DFT results

Crystal  Case  Theory  Remark  Result
non-crystalline In–Ga–Zn oxide with [In]:[Ga]:[Zn] = 3:1:2  In atom (neighbours O at 2.04, 2.08, 2.18, 2.22 and 2.28 Å; nearest metal Zn at 3.14 Å; 2.27 Å from the defect) at an O vacancy (charge +2; the missing O was bonded to 4 In; nearest metals In at 2.3 Å, In at 2.4 Å, In at 2.5 Å, In at 2.6 Å and Ga at 3.5 Å)  r2SCAN  such values missed their lab check, which had only other elements; a learned potential made the glass  nuclear quadrupole interaction constant C_Q(¹¹⁵In) 315 MHz; asymmetry parameter of the nuclear quadrupole interaction 0.68
amorphous In-Ga oxide (In:Ga = 1:5)  In atom (bonded to 5 O at 2.08 to 2.26 Å), defect-free, quenched sample 3  r2SCAN with semicore states  such values missed their lab check, which had only other elements; a learned potential made the glass  nuclear quadrupole interaction constant C_Q(¹¹⁵In) -276 MHz
non-crystalline In-Ga oxide of metal composition In:Ga = 1:1  In atom (bonded to 5 O; to 6 O without the defect; 2.70 Å from the defect) at an O vacancy (charge +2; the missing O was bonded to 3 In and 1 Ga; nearest metals In at 2.4 Å, In at 2.5 Å, Ga at 2.7 Å, In at 2.7 Å and Ga at 3.2 Å)  r2SCAN  such values missed their lab check, which had only other elements; a learned potential made the glass; the structure isn't a minimum in HSE06  nuclear quadrupole interaction constant C_Q(¹¹⁵In) -119 MHz; asymmetry parameter of the nuclear quadrupole interaction 0.72
non-crystalline In-Zn oxide of metal composition In:Zn = 2:1  In atom (bonded to 6 O; 3.95 Å from the defect) at an O vacancy holding one H (charge +1; as H on metal; the missing O was bonded to 3 In; nearest metals In at 2.1 Å, In at 2.2 Å, In at 2.5 Å, Zn at 3.1 Å and Zn at 3.1 Å)  HSE06 on r2SCAN geometries  such values missed their lab check, which had only other elements; a learned potential made the glass; the sign means little, as η is near 1  nuclear quadrupole interaction constant C_Q(¹¹⁵In) -170 MHz
non-crystalline In–Ga–Zn oxide with [In]:[Ga]:[Zn] = 2:3:1  In atom (bonded to 6 O; 3.62 Å from the defect) at interstitial H (charge -1; as a hydroxyl; nearest metals Zn at 2.4 Å, In at 2.5 Å, In at 2.5 Å, Ga at 2.7 Å and Ga at 2.7 Å)  r2SCAN  such values missed their lab check, which had only other elements; a learned potential made the glass; metals trap two of the electrons, and in HSE06 such forms are almost never as stable as charge +1; the sign means little, as η is near 1  nuclear quadrupole interaction constant C_Q(¹¹⁵In) 103 MHz; asymmetry parameter of the nuclear quadrupole interaction 0.97
non-crystalline In-Ga oxide of metal composition In:Ga = 1:2  In atom (bonded to 6 O at 2.02 to 2.39 Å), defect-free, melt-quenched sample 5  r2SCAN with semicore states  such values missed their lab check, which had only other elements; a learned potential made the glass; the sign means little, as η is near 1  nuclear quadrupole interaction constant C_Q(¹¹⁵In) 333 MHz
non-crystalline In-Ga oxide of metal composition In:Ga = 2:1  In atom (bonded to 4 O; 3.42 Å from the defect) at an O vacancy holding one H (charge +1; as H on metal; the missing O was bonded to 4 In; nearest metals In at 2.1 Å, In at 2.1 Å, In at 2.4 Å, In at 2.5 Å and Ga at 3.4 Å)  HSE06 on r2SCAN geometries  such values missed their lab check, which had only other elements; a learned potential made the glass  nuclear quadrupole interaction constant C_Q(¹¹⁵In) -164 MHz
glassy In2O3  In atom (bonded to 5 O at 2.05 to 2.39 Å), defect-free, melt-quenched sample 6  LAK on r2SCAN geometries  such values missed their lab check, which had only other elements; a learned potential made the glass  nuclear quadrupole interaction constant C_Q(¹¹⁵In) -301 MHz
non-crystalline In–Ga–Zn oxide with [In]:[Ga]:[Zn] = 2:1:1  In atom (bonded to 5 O at 2.10 to 2.18 Å), defect-free, melt-quenched sample 8  LAK on r2SCAN geometries  such values missed their lab check, which had only other elements; a learned potential made the glass  nuclear quadrupole interaction constant C_Q(¹¹⁵In) 221 MHz
non-crystalline In-Zn oxide of metal composition In:Zn = 5:1  In atom (bonded to 5 O; 2.31 Å from the defect) at an O vacancy (charge +2; the missing O was bonded to 3 In and 1 Zn; nearest metals In at 2.2 Å, In at 2.3 Å, Zn at 2.7 Å, In at 2.7 Å and In at 3.4 Å)  r2SCAN  such values missed their lab check, which had only other elements; a learned potential made the glass  nuclear quadrupole interaction constant C_Q(¹¹⁵In) 123 MHz; asymmetry parameter of the nuclear quadrupole interaction 0.66
non-crystalline In-Zn oxide of metal composition In:Zn = 1:1  In atom (with a share of the trapped electrons; neighbours O at 2.11, 2.22, 2.27 and 2.34 Å; nearest metal Zn at 2.57 Å; 1.97 Å from the defect) at an O vacancy with one H 2.0 Å away (charge -1; as H on metal; the missing O was bonded to 3 In and 1 Zn; the metals nearest to the vacant site are Zn at 1.5 Å, In at 2.0 Å, In at 2.3 Å, In at 2.8 Å and In at 3.0 Å)  HSE06 on r2SCAN geometries  such values missed their lab check, which had only other elements; a learned potential made the glass; it may ionize in a larger cell; metals trap two of the electrons, and in HSE06 such forms are almost never as stable as charge +1  nuclear quadrupole interaction constant C_Q(¹¹⁵In) -427 MHz; asymmetry parameter of the nuclear quadrupole interaction 0.62
non-crystalline In–Ga–Zn oxide with [In]:[Ga]:[Zn] = 3:2:1  In atom (bonded to 6 O at 2.11 to 2.64 Å), defect-free, melt-quenched sample 3  LAK on r2SCAN geometries  such values missed their lab check, which had only other elements; a learned potential made the glass  nuclear quadrupole interaction constant C_Q(¹¹⁵In) 265 MHz
non-crystalline In–Ga–Zn oxide with [In]:[Ga]:[Zn] = 2:1:3  In atom (with a share of the trapped electrons; neighbours O at 2.14, 2.21, 2.33 and 2.36 Å; nearest metal Ga at 2.86 Å; 1.87 Å from the defect) at an O vacancy holding one H (charge -1; as H on metal; the missing O was bonded to 2 In and 1 Ga; nearest metals In at 1.9 Å, Ga at 1.9 Å, In at 2.4 Å, Zn at 2.6 Å and Zn at 3.3 Å)  r2SCAN  such values missed their lab check, which had only other elements; a learned potential made the glass; it may ionize in a larger cell; metals trap two of the electrons, and in HSE06 such forms are almost never as stable as charge +1; the sign means little, as η is near 1  nuclear quadrupole interaction constant C_Q(¹¹⁵In) -240 MHz; asymmetry parameter of the nuclear quadrupole interaction 0.96
non-crystalline In–Ga–Zn oxide with [In]:[Ga]:[Zn] = 4:1:1  In atom (bonded to 5 O at 2.03 to 2.47 Å), defect-free, melt-quenched sample 6  r2SCAN with semicore states  such values missed their lab check, which had only other elements; a learned potential made the glass  nuclear quadrupole interaction constant C_Q(¹¹⁵In) -424 MHz
non-crystalline In-Zn oxide of metal composition In:Zn = 1:2  In atom (bonded to 5 O at 2.10 to 2.18 Å), defect-free, melt-quenched sample 4  r2SCAN with semicore states  such values missed their lab check, which had only other elements; a learned potential made the glass  nuclear quadrupole interaction constant C_Q(¹¹⁵In) 265 MHz
non-crystalline In–Ga–Zn oxide with [In]:[Ga]:[Zn] = 2:1:2  In atom (bonded to 4 O at 2.03 to 2.18 Å), defect-free, melt-quenched sample 6  LAK on r2SCAN geometries  such values missed their lab check, which had only other elements; a learned potential made the glass  nuclear quadrupole interaction constant C_Q(¹¹⁵In) 232 MHz
non-crystalline In–Ga–Zn oxide with [In]:[Ga]:[Zn] = 3:1:1  In atom (bonded to 5 O at 2.10 to 2.26 Å), defect-free, melt-quenched sample 8  LAK on r2SCAN geometries  such values missed their lab check, which had only other elements; a learned potential made the glass  nuclear quadrupole interaction constant C_Q(¹¹⁵In) -163 MHz
glassy InGaZnO4  In atom (neighbours O at 2.02, 2.07, 2.22 and 2.22 Å; H at 1.74 Å; nearest metal Ga at 3.00 Å; 1.74 Å from the defect) at an O vacancy holding one H (charge -1; as H on metal; the missing O was bonded to 3 In; nearest metals In at 1.7 Å, In at 1.8 Å, In at 2.2 Å, Zn at 3.1 Å and In at 3.2 Å)  r2SCAN  such values missed their lab check, which had only other elements; a learned potential made the glass; it may ionize in a larger cell; metals trap two of the electrons, and in HSE06 such forms are almost never as stable as charge +1  nuclear quadrupole interaction constant C_Q(¹¹⁵In) -293 MHz; asymmetry parameter of the nuclear quadrupole interaction 0.72
non-crystalline In–Ga–Zn oxide with [In]:[Ga]:[Zn] = 1:3:2  In atom (bonded to 6 O; 2.93 Å from the defect) at interstitial H (charge -1; as a hydroxyl; nearest metals Zn at 2.7 Å, Ga at 2.7 Å, Ga at 2.9 Å, In at 2.9 Å and Ga at 3.2 Å)  LAK on r2SCAN geometries  such values missed their lab check, which had only other elements; a learned potential made the glass; metals trap two of the electrons, and in HSE06 such forms are almost never as stable as charge +1  nuclear quadrupole interaction constant C_Q(¹¹⁵In) 263 MHz
amorphous In-Ga-Zn oxide (In:Ga:Zn = 1:2:1)  In atom (bonded to 5 O at 2.08 to 2.19 Å), defect-free, quenched sample 5  r2SCAN with semicore states  such values missed their lab check, which had only other elements; a learned potential made the glass  nuclear quadrupole interaction constant C_Q(¹¹⁵In) 300 MHz
non-crystalline In–Ga–Zn oxide with [In]:[Ga]:[Zn] = 1:1:2  In atom (bonded to 5 O; to 6 O without the defect; 2.06 Å from the defect) at an O vacancy (charge 0; the missing O was bonded to 1 In and 2 Zn; nearest metals Zn at 1.6 Å, Zn at 1.6 Å, In at 2.1 Å, Zn at 2.8 Å and In at 3.0 Å)  LAK on r2SCAN geometries  such values missed their lab check, which had only other elements; a learned potential made the glass  nuclear quadrupole interaction constant C_Q(¹¹⁵In) -120 MHz
amorphous In-Ga-Zn oxide (In:Ga:Zn = 4:2:3)  In atom (bonded to 5 O; 4.00 Å from the defect) at an O vacancy (charge +2; the missing O was bonded to 2 In, 1 Ga and 1 Zn; nearest metals In at 2.1 Å, Zn at 2.3 Å, Ga at 2.5 Å, In at 2.7 Å and In at 3.4 Å)  HSE06 on r2SCAN geometries  such values missed their lab check, which had only other elements; a learned potential made the glass; the sign means little, as η is near 1  nuclear quadrupole interaction constant C_Q(¹¹⁵In) -161 MHz
amorphous In-Ga-Zn oxide (In:Ga:Zn = 1:1:4)  In atom (bonded to 5 O; 3.45 Å from the defect) at interstitial H (charge -1; as H on metal; nearest metals Zn at 1.8 Å, Ga at 1.8 Å, Zn at 2.2 Å, Zn at 2.5 Å and Zn at 2.7 Å)  HSE06 on r2SCAN geometries  such values missed their lab check, which had only other elements; a learned potential made the glass; usually not the lowest form at this charge  nuclear quadrupole interaction constant C_Q(¹¹⁵In) 292 MHz
amorphous In-Ga-Zn oxide (In:Ga:Zn = 1:3:6)  In atom (neighbours O at 2.10, 2.13, 2.17 and 2.20 Å; H at 1.87 Å; nearest metal Ga at 3.24 Å; 1.86 Å from the defect) at an O vacancy holding one H (charge +1; as H on metal; the missing O was bonded to 3 In and 1 Zn; nearest metals In at 2.2 Å, In at 2.5 Å, Zn at 2.5 Å, In at 2.5 Å and In at 3.0 Å)  LAK on r2SCAN geometries  such values missed their lab check, which had only other elements; a learned potential made the glass  nuclear quadrupole interaction constant C_Q(¹¹⁵In) 174 MHz; asymmetry parameter of the nuclear quadrupole interaction 0.79
non-crystalline In–Ga–Zn oxide with [In]:[Ga]:[Zn] = 10:1:1  In atom (bonded to 6 O; 3.86 Å from the defect) at an O vacancy (charge +2; the missing O was bonded to 4 In; nearest metals In at 2.1 Å, In at 2.2 Å, In at 2.5 Å, In at 2.7 Å and In at 3.0 Å)  r2SCAN  such values missed their lab check, which had only other elements; a learned potential made the glass; includes a lasting rearrangement of the glass  nuclear quadrupole interaction constant C_Q(¹¹⁵In) -176 MHz; asymmetry parameter of the nuclear quadrupole interaction 0.39